Simulation summary

compound & space group & case & functional & remark & result \\
\hline
rubidium tin antimonide (Rb2SnSb2) & Ibam, no. 72 & neutral Sn monovacancy, periodic cell with 30 atoms & r2SCAN+D3(BJ)-ATM & - & calculated largest Eg near the Fermi energy 0.584 eV; calculated HOMO-LUMO energy gap ΔEHL 0.584 eV \\
intermetallic Ta2NbAl9 & I4/mmm, no. 139 & neutral Nb monovacancy, periodic cell with 48 atoms & GGA-PBEsol & - & near-Fermi-level density of states (DOS, window half-width ≈ 0.4 eV) 0.221 states/eV per atom \\
Ti4GaC2As & P-6m2, no. 187 & - & SevenNet-0 (machine-learned potential) & - & bulk modulus B0 141 GPa \\
intermetallic YCu4 & Fmmm, no. 69 & Zr dopant on an Y site, 1-in-6 replacement & BLYP & doubtful: it includes the strain energy of another functional's geometry & energy of substitution 0.70 eV \\
ZrSe5 & Cmcm & - & LDA & - & enthalpy of formation -0.71 eV per atom \\
MgPb2S2Se & P3m1, no. 156 & - & PET-OMat-S (machine-learned potential) & - & V/N 24.9 Å³ per atom \\
trirutile Ta2VO6 & - & Ge dopant on an O site (site 1 of 2), 1-in-24 replacement & HSE & not the ground state & calculated largest Eg near the Fermi energy 0.972 eV; calculated HOMO-LUMO energy gap ΔEHL 0.972 eV; net spin magnetization integrated over the cell 12 μB; maximum spin magnetic moment on a single atom 2.361 μB \\
Cs4NiAs2 & R-3m & - & r²SCAN & - & a 6.171 Å; length of lattice vector c 28.27 Å \\
rubidium manganese hydride (Rb3MnH5) & I4/mcm, no. 140 & neutral H monovacancy (1-fold site), periodic cell with 36 atoms & DD-RSH-CAM & not the ground state & maximum spin magnetic moment on a single atom 4.603 μB \\
indium gallium nitride (In2GaN3) & P31m, no. 157 & - & HLE17 & - & median optical transition energy E_med 5.487 eV \\
barium calcium phosphide (BaCa2P2) & P-3m1, no. 164 & neutral Ca monovacancy, periodic cell with 45 atoms & HSE & - & calculated largest Eg near the Fermi energy 1.476 eV; net spin magnetization integrated over the cell 2 μB; maximum spin magnetic moment on a single atom 0.226 μB \\
(0 1 0) intermetallic Ag3Cu4 surface & Cm, no. 8 & t_film = 4.1 Å & HSE & doubtful: it includes the strain energy of another functional's geometry & specific surface energy 1.11 J m⁻² \\
potassium gold phosphide (K5AuP2) & R-3m, no. 166 & (11-20)-oriented surface, t_film = 5.6 Å & HISS+SOC & - & calculated direct band gap 0.398 eV \\
SrCaCu2As2 & P-3m1 & Te substituting for As, 1 in 8 & r²SCAN & - & energy of substitution 0.67 eV \\
NbGe2 & P6422 & (0001) surface, 11.3 Å film & HSE12 & - & electron work function 4.40 eV \\
(1 0 0) KNaCdSnS4 surface & I-4, no. 82 & t_film = 13.9 Å & r2SCAN+rVV10 & - & specific surface energy 0.43 J m⁻² \\